Computed values

| Crystal | Space group | Case | Theory | Remark | Result |
|---|---|---|---|---|---|
| GeCu2O4 | C2/c | B substituting for Ge, 1 in 4 | r²SCAN+rVV10 | doubtful: it includes the strain energy of another functional's geometry | substitution energy E_sub 0.51 eV |
| cubic HfAu2Zn | #225 | (110) facet, film 6.9 angstroms in thickness | r²SCAN+SOC | - | work function 4.24 eV |
| orthorhombic YGeBi | #63 | neutral Y antisite on the Bi site, simulation box of 30 atoms | r2SCAN meta-GGA | - | density of states within about 0.4 eV of the Fermi energy 0.386 states/eV per atom |
| monoclinic In4TeSe2S | #6 | neutral interstitial O, vs. pure elements, 32 atoms/cell | SevenNet-0+D3(BJ) (machine-learned potential) | - | E_form -1.88 eV |
| monoclinic Pt3Ag | #12 | neutral Pt antisite on the Ag site, 36-atom host supercell, Ag-rich regime | DFT (PBEsol) | doubtful: it relaxed to a cell whose proportions differ from the given one's by over 8% | E_form 0.13 eV |
| tetragonal Al3B2As5 | #119 | (100) facet, film 7.4 angstroms in thickness | HISS | - | computed direct gap E_g,dir 1.712 eV |
| trigonal Hf2TaC2N | #156 | neutral Hf-site vacancy (next to 3 C and 3 N), vs. pure elements, 54 atoms/cell | PET-OMAD-S (machine-learned potential) | - | E_form 5.22 eV |
| hexagonal TiVInC | #186 | (11-20) facet, film 7.6 angstroms in thickness | HSE06 hybrid DFT | doubtful: it includes the strain energy of another functional's geometry | specific surface energy 2.28 J m-2 |
| monoclinic W4Mo3 | #12 | neutral W-site vacancy (next to 3 Mo and 5 W), 28-atom host supercell, Mo-rich regime | DFT (PBEsol) | - | E_form 3.32 eV |
| MgCdZnTe3 | Imm2 | - | PET-OMAD-S+D3(BJ) (machine-learned potential) | - | formation energy from the elements -0.43 eV/atom |
| tetragonal La2IrPt3Ga4 | #115 | neutral interstitial H, vs. pure elements, 30 atoms/cell | HSE06 hybrid DFT | doubtful: it includes the strain energy of another functional's geometry | E_form -0.05 eV |
| HfTiPd4Al2 | P-6m2 | (11-20) surface, 6.3 Å film | r2SCAN meta-GGA | - | work function 4.50 eV |
| orthorhombic Y2Ge5 | #59 | - | HSE06 hybrid DFT | doubtful: it includes the strain energy of another functional's geometry | formation energy from the elements -0.56 eV/atom |
| Hf4NiAl | P4/mcc | (101) surface, 8.1 Å film | HSE06 hybrid DFT | - | computed band gap E_g 0.00 eV |
| cubic AuCuSi | #216 | (110) facet, film 6.1 angstroms in thickness | DFT-LDA | doubtful: it includes the strain energy of another functional's geometry | specific surface energy 1.15 J m-2 |
| monoclinic HfTaS2Se2 | #8 | 2D slab, 1 ML | r²SCAN+D3(BJ) | - | average nearest-neighbour interatomic distance 2.533 angstrom; thickness d from the bottommost to the topmost atom 3.272 angstrom; a-axis lattice constant 3.553 angstrom; b-axis lattice constant 12.34 angstrom |
| monoclinic Hf3ZrS2Se6 | #6 | - | r²SCAN+D3(BJ) | - | computed band gap E_g 0.79 eV |
| monoclinic ScBi3O6 | #14 | neutral Sc-site vacancy, vs. pure elements, 40 atoms/cell | SevenNet-0 (machine-learned potential) | - | E_form 9.58 eV |
| monoclinic La6C2N | #12 | - | DFT (PBEsol) | - | minimum atomic pair distance r_min 2.501 angstrom |
| wurtzite-stannite Li2CdGeS4 | - | neutral Li antisite on the Ge site, vs. pure elements, 32 atoms/cell | DFT-LDA | doubtful: it includes the strain energy of another functional's geometry | E_form 2.84 eV |
| monoclinic RuCu2O5 | #12 | neutral Cu antisite on the Ru site, vs. pure elements, 32 atoms/cell | r²SCAN+SOC | doubtful: it includes the strain energy of another functional's geometry | E_form 3.40 eV |
| tetragonal Ti2Bi | #139 | (100) facet, film 6.1 angstroms in thickness | DFT-LDA | doubtful: it includes the strain energy of another functional's geometry | specific surface energy 1.53 J m-2 |
| BiN9 | P-1 | C substituting for N (site 1 of 9), 1 in 36 | HSE06+D3(BJ) | - | computed highest occupied to lowest unoccupied eigenvalue gap 1.718 eV; net μ_spin per cell 1 μ_B; maximum local spin moment 0.241 μ_B |
| tetragonal FeRhPd | #129 | (100) facet, film 5.4 angstroms in thickness | DFT (PBEsol) | - | computed band gap E_g 0.00 eV |